DFT results

r2SCAN molecular dynamics gives the recoil ejection of O from the surface of initially clean Al(111) with 4.8 O atoms added per nm² (0.83 nm² slab at 0 K, O launched at 9.763 eV along the outward normal from 0.01 Å below the top atom, 3 bonds to substrate Al, single run) a restoring force on the oxygen atom at t = 5.07 fs of 3.97 eV/Å, a restoring force on the oxygen atom at t = 10.79 fs of 5.18 eV/Å, a restoring force on the oxygen atom at t = 16.62 fs of 3.68 eV/Å, a restoring force on the oxygen atom at t = 25.4 fs of 1.71 eV/Å, a restoring force on the oxygen atom at t = 36 fs of 1.06 eV/Å and a restoring force on the oxygen atom at t = 46.19 fs of 0.74 eV/Å.
GGA-PBEsol predicts that the band of the O-H stretch of OH bonded to Ga (one mode per cell) at the reacting site before the step O-AlCl2* + H2O → O-AlCl(OH)* + HCl (earlier: AlCl3 monomer binds at O-H and loses Cl as HCl) on a-InGaZnO4 (6.9 OH/nm²) (simulation cell of 1.2 nm²) (remark: such values missed their lab check in r2SCAN+rVV10; one small patch, and a learned potential made the glass) has a harmonic vibrational frequency of 3703 cm-1.
rev-vdW-DF2 predicts that adsorbed NH2NH on Mo(110) with preadsorbed C6H6 at 1.7 per nm² (A = 1.75 nm²) (remark: this method missed its lab check on clean surfaces) has a formation energy referenced to gas-phase NH3 and H2 of -0.09 eV.
PBE0-D3(BJ) on r2SCAN+rVV10 geometries predicts that the reaction Si-O + H2S → Si-SH + H-O of one molecule with one Si-O bond in organosilicate glass (SiCOH) with CH2 as a quarter of its bridges (modelled as Si32C16O48H32) (at one 1.62 Å bond picked as typical, with the attacked Si bonded to 3 O and 1 C, and the leaving O to 2 Si at an angle of 133° to the bond) (remark: not checked against measurements; the glass is a bond-switching model) has an energy of the unreacted molecule adjacent to the bond vs. the isolated molecule and guest-free glass of -0.62 eV.
r²SCAN gives Sn_Al at the Σ3 (112)[1-10] STGB in CsCl-type RhAl (solute concentration at the boundary of 1 atom/0.87 nm²) (remark: not checked against measurements) a Rice-Wang change in work of separation per solute atom, solute at its most stable site on either fracture surface (negative if embrittling) of -1.46 eV, a ΔW_sep (solute at its lowest-energy fracture-surface site) of -0.27 J/m^2 and a FS segregation energy of the solute from a substitutional site in bulk RhAl, minimum-energy site on either fracture surface (negative = bound) of -2.35 eV.
PBEsol (partly with r2SCAN force constants) + T-matrix gives an interstitial As atom in α-Al2O3 (defect charge of +3) (remark: not checked against measurements; the defect's scattering is probably a little low; a charged defect's resonance can depend on the cell's size) a lowest phonon scattering resonance frequency (sharp or broad) from phase-shift analysis of 4.9 THz.
rev-vdW-DF2 gives Al(C2H5)2F(ads) → Al(C2H5)F(ads) + C2H5(ads) on Al-terminated ZrAl3-type ZrAl3(110) (remark: this method missed its lab check) an E_a from the adsorbed reactant of 0.00 eV and an energy of the activated complex relative to the reactant in the gas phase of -1.69 eV.
DD-PBE0 on HSE06 geometries gives Ta on Si's site in 4H-SiC (space group P63mc) (4H polytype, charge -1, spin 1, on the quasi-cubic site of Si, about C3v symmetry, nucleus: C with 4 Si at 1.88 Å, 4.22 Å from the atom with the most spin, mean of 6 alike) an isotropic ¹³C hyperfine coupling constant of 8.45 MHz, an axial component b of the carbon-13 hyperfine tensor (A∥ = a + 2b) of 0.48 MHz and a spin-up minus spin-down electron count in the atom's Voronoi cell of 0.012 electrons.
HSE06 on r2SCAN geometries predicts that an O atom (bonded to 1 In and 2 Ga; to 1 In, 2 Ga and 1 Zn without the defect; 2.00 Å from the defect) at an O vacancy (charge 0; the missing O was bonded to 2 Ga and 2 Zn; nearest metals Ga at 1.3 Å, Zn at 1.8 Å, Zn at 2.0 Å, Ga at 2.4 Å and Ga at 3.2 Å) in amorphous In-Ga-Zn oxide (In:Ga:Zn = 1:2:1) (remark: such values missed their lab check; a learned potential made the glass; includes a lasting rearrangement of the glass) has an electric quadrupole coupling constant C_Q of the O-17 nucleus of 5.59 MHz.
r²SCAN predicts that an O atom (bonded to 3 In and 1 Zn; 2.66 Å from the defect) at an O vacancy holding one H (charge +1; as H on metal; the missing O was bonded to 4 In; nearest metals In at 1.9 Å, In at 2.1 Å, In at 2.4 Å, In at 2.6 Å and In at 3.3 Å) in amorphous In-Zn oxide (In:Zn = 2:1) (remark: not checked against measurements; a learned potential made the glass; without the cell's charged background, about 0.2 eV higher per unit of positive charge; with the core hole its sign may differ) has an initial-state contribution to the O 1s binding energy shift from the average over O atoms in the defect-free film of -0.12 eV and an initial-state contribution to the O 1s binding energy shift, referenced to the same atom with no defect present of 0.03 eV.
r2SCAN-D4/SMD//B3LYP-D4 predicts that the aqueous-phase reaction between HCl and GeF2(OH)(OSiH3) forming SiH3(OH) and GeF2Cl(OH) (non-ionized species at 1 mol·L⁻¹ in pure water, solvent not modeled explicitly) (remark: checked against only a few measurements) has a change in Gibbs energy on reaction at 25 °C of -24.3 kJ mol⁻¹.
DD-r2SCAN predicts that W at the Hf position paired with Al at the Zr position in ordered Hf0.5Zr0.5O2 (space group Pc, No. 7) (alloy with ordered site occupancies, energetically preferred defect structure taken separately for each charge) (remark: its two charges lie on unlike sites or axes; not checked against measurements) has a donor level (+/0) above E_v of 3.61 eV, a shift per unit pressure of the (+1/0) defect level measured from the valence band edge, E_T − E_V of -3 meV/GPa and a ∂(E_CBM − ε(+1/0))/∂P of 16 meV/GPa.